With harmonic transition-state theory on r2SCAN+rVV10//rev-vdW-DF2, we obtain for the reaction CuCl* + H* → Cu* + HCl* on Al/Cu-terminated θ-CuAl2(101) (remark: the same calculation in rev-vdW-DF2 missed its lab check on barriers; the saddle is only one stage's, and another may be higher; DFT didn't follow the whole path) a log10 of the forward rate constant in s⁻¹ at 200 °C, per site at unit coverages of -5.1, a log10 of the forward rate constant in s⁻¹ at 300 °C, per site at unit coverages of -1.8, a log10 of the forward rate constant in s⁻¹ at 400 °C, per site at unit coverages of 0.5 and a log10 of the reverse reaction rate per site in s⁻¹ at unit coverages and 300 °C of 11.8. With harmonic transition-state theory on optB88-vdW//rev-vdW-DF2, we obtain for the bond scission of adsorbed CH2C that gives CHC* and H* on iridium (100) (remark: the same calculation in rev-vdW-DF2 missed its lab check on barriers) a log10 of the forward rate coefficient in s⁻¹ at 200 °C of 9.3, a log10 of the forward rate coefficient in s⁻¹ at 300 °C of 9.9, a log10 of the forward rate coefficient in s⁻¹ at 400 °C of 10.4 and a log10 of the reverse reaction rate per site in s⁻¹ at unit coverages and 300 °C of 6.2. Calculations on the reaction Mo((CH3)3CN)2Cl2* → Mo(CH3C(CH2)(CH3)N)((CH3)3CN)Cl2* + H* on Mo(110) precovered with 11.4 O per nm² (1.75 nm² cell) with harmonic transition-state theory on optB88-vdW//rev-vdW-DF2 (remark: the same calculation in rev-vdW-DF2 missed its lab check on clean surfaces' barriers; the layer rearranges into a higher form than its reference, and a lower one may exist; it may split as it lands; the layer has a lower arrangement that the search missed; the barrier may be too high, as the path starts above the reactants' lowest state; may be too fast, as any rise to the separated fragments isn't counted) yield a log10 of the forward rate coefficient in s⁻¹ at 200 °C of -1.6, a log10 of the forward rate coefficient in s⁻¹ at 300 °C of 1.1 and a log10 of the forward rate coefficient in s⁻¹ at 400 °C of 3.0. Calculations on the reaction Ru(EtCp)* → Ru* + (EtCp)* on Ru(10-15) with harmonic transition-state theory on rev-vdW-DF2 (remark: this method missed its lab check on barriers; an adsorbate's ring lies on the surface, and has nearly left its metal) yield a log10 of the forward rate coefficient in s⁻¹ at 200 °C of 2.5, a log10 of the forward rate coefficient in s⁻¹ at 300 °C of 4.4 and a log10 of the forward rate coefficient in s⁻¹ at 400 °C of 5.7.